Calculated properties

Formula; Symmetry; Case; Functional; Result
Pb₂Au₂ScY; P3m1; -; PET-MAD-S 1.6 (machine-learned potential); "Voigt–Reuss–Hill shear modulus 27.46 GPa; Hill Young's modulus EH 73.19 GPa; second-order elastic constant C11 125.4 GPa; second-order elastic constant C12 86.10 GPa; second-order elastic constant C13 42.00 GPa; second-order elastic constant C33 91.91 GPa"
NaCaLaBr6; P3; -; PET-MAD-S 1.6 (machine-learned potential); "Voigt–Reuss–Hill shear modulus 15.54 GPa; Hill Young's modulus EH 40.77 GPa; second-order elastic constant C11 52.02 GPa; second-order elastic constant C12 23.26 GPa; second-order elastic constant C13 30.91 GPa; second-order elastic constant C33 51.22 GPa"
MnGeCl4; C2/m; -; LDA; "Voigt–Reuss–Hill shear modulus 13.24 GPa; Hill Young's modulus EH 34.21 GPa; largest single-site spin moment (m_max) 4.723 μ_B; Poisson's ratio νH in the Hill approximation 0.292"
CoCuGe; P6̄2m; -; PET-OMat-S (machine-learned potential); "Voigt–Reuss–Hill shear modulus 44.04 GPa; Hill Young's modulus EH 120.0 GPa; second-order elastic constant C11 232.4 GPa; second-order elastic constant C12 105.9 GPa; second-order elastic constant C13 136.0 GPa; second-order elastic constant C33 139.2 GPa"
Ta₇Zr; P4/mmm; -; EAM (force field); "Voigt–Reuss–Hill shear modulus 65.38 GPa; Hill Young's modulus EH 175.4 GPa; second-order elastic constant C11 283.6 GPa; second-order elastic constant C12 123.4 GPa; second-order elastic constant C13 151.1 GPa; second-order elastic constant C33 242.6 GPa"
Zn₄SnSeTe₄; I4/mmm; -; PET-MAD-S 1.6 (machine-learned potential); "Voigt–Reuss–Hill shear modulus 30.89 GPa; Hill Young's modulus EH 78.03 GPa; second-order elastic constant C11 99.13 GPa; second-order elastic constant C12 39.34 GPa; second-order elastic constant C13 33.48 GPa; second-order elastic constant C33 85.30 GPa"
half-Heusler NiLuSb; F4̄3m; -; SevenNet-0 (machine-learned potential); "Voigt–Reuss–Hill shear modulus 35.09 GPa; Hill Young's modulus EH 94.25 GPa; second-order elastic constant C11 159.5 GPa; second-order elastic constant C12 70.37 GPa; second-order elastic constant C44 29.89 GPa; Poisson's ratio νH in the Hill approximation 0.343"
Zr₅Si₂C₃; R3̄m; on the lattice of Zr5Ga2C3; r²SCAN; "Voigt–Reuss–Hill shear modulus 100.9 GPa; Hill Young's modulus EH 243.2 GPa; second-order elastic constant C11 278.4 GPa; second-order elastic constant C12 65.95 GPa; second-order elastic constant C13 74.82 GPa; second-order elastic constant C33 249.3 GPa"
Hf4Ru5Zn; P4/mmm; -; MACE-MPA-0 (machine-learned potential); "Voigt–Reuss–Hill shear modulus 94.24 GPa; Hill Young's modulus EH 243.8 GPa; second-order elastic constant C11 341.3 GPa; second-order elastic constant C12 130.8 GPa; second-order elastic constant C13 112.7 GPa; second-order elastic constant C33 379.0 GPa"
AlNaAsH; P6₃mc; -; PBEsol; "Voigt–Reuss–Hill shear modulus 25.11 GPa; Hill Young's modulus EH 61.47 GPa; second-order elastic constant C11 98.42 GPa; second-order elastic constant C12 30.57 GPa; second-order elastic constant C13 17.41 GPa"
V2Ir3Zn; P4/mmm; -; PET-OMat-S (machine-learned potential); "Voigt–Reuss–Hill shear modulus 99.24 GPa; Hill Young's modulus EH 259.5 GPa; second-order elastic constant C11 376.2 GPa; second-order elastic constant C12 130.8 GPa; second-order elastic constant C13 173.6 GPa; second-order elastic constant C33 312.8 GPa"
PtPd₃Ta₄; Fmm2; -; MACE-MPA-0 (machine-learned potential); "Voigt–Reuss–Hill shear modulus 43.26 GPa; Hill Young's modulus EH 121.4 GPa; Poisson's ratio νH in the Hill approximation 0.404; isotropic aggregate VP 4.119 km s⁻¹; aggregate shear-wave velocity VS 1.655 km s⁻¹; θD from the mean sound velocity 220.2 K"